Simulation summary

Formula & Symmetry & Case & Method & Remark & Result \\
\hline
SnTaHf$_{2}$S$_{8}$ & P3m1 & Ti replacing Hf (site 2 of 2), 1 in 8 & r2SCAN+D3(BJ) & - & lattice constant a 3.559 angstrom; c-axis length 23.54 angstrom; average distance from the dopant site to its 6 nearest neighbors 2.450 angstrom; per-atom volume change ΔV/V$_{0}$ -0.971 % \\
AlIn$_{2}$As$_{3}$ & P$\bar{3}$m1 & (10$\bar{1}$0)-oriented surface, 16.9 Å film & PBEsol & - & near-Fermi-level density of states (DOS, window half-width ≈ 0.2 eV) 0.405 states/eV per atom \\
ordered In$_{0.5}$Ga$_{0.25}$Al$_{0.25}$Te & C2 & (1 0 0)-oriented surface, 17.6 Å film & HISS & doubtful: it includes the strain energy of another functional's geometry & surface formation energy 0.23 J m⁻² \\
CoRuZrSc & F$\bar{4}$3m & (1 1 0)-oriented surface, 8.9 Å film & BEEF-vdW & - & calculated energy band gap 0.00 eV \\
ordered Cd$_{0.75}$Zn$_{0.25}$Se$_{0.25}$Te$_{0.75}$ & Pmm2 & Bi replacing Te (next to 3 Cd and 1 Zn), 1 in 12 & r²SCAN & - & total spin moment per cell 1 μ_B; largest single-site spin moment (m$_{max}$) 0.201 μ_B \\
SnCuPd$_{2}$ & P4/mmm & Pb replacing Sn, 25% Pb & r²SCAN & - & lattice constant a 4.021 angstrom; c-axis length 3.855 angstrom; average distance from the dopant site to its 12 nearest neighbors 2.839 angstrom; per-atom volume change ΔV/V$_{0}$ 1.490 % \\
CdGePAs & Cc & Se replacing P, 1 in 8 & r2SCAN+D3(BJ)-ATM & - & calculated largest gap near E$_{F}$ 0.499 eV; calculated HOMO-LUMO gap 0.000 eV \\
Al$_{2}$Ni$_{3}$Pt$_{4}$ & C2/m & neutral Ni monovacancy (next to 4 Al and 8 Pt), 36-atom cell & r2SCAN+rVV10 & - & near-Fermi-level density of states (DOS, window half-width ≈ 0.4 eV) 0.678 states/eV per atom; spin polarization P close to the Fermi level -36.78 %; total spin moment per cell 6.695 μ_B; largest single-site spin moment (m$_{max}$) 0.783 μ_B \\
Pd$_{3}$Ru$_{3}$Ta$_{2}$ & Pmmm & Zn replacing Pd (next to 2 Pd, 6 Ru and 4 Ta), 1 in 12 & r²SCAN & - & near-Fermi-level density of states (DOS, window half-width ≈ 0.4 eV) 0.667 states/eV per atom \\
BiSb$_{3}$Se$_{4}$Te$_{2}$ & Cm & - & rev-vdW-DF2 & - & enthalpy of formation -0.22 eV/atom \\
GaAgLa$_{6}$ & I4/mmm & (1 0 0)-oriented surface, 13.3 Å film & r²SCAN & - & WF 2.89 eV \\
In$_{4}$Zn$_{3}$AgBa$_{2}$ & P$\bar{4}$m2 & - & r2SCAN+D4 & - & near-Fermi-level density of states (DOS, window half-width ≈ 0.4 eV) 0.496 states/eV per atom \\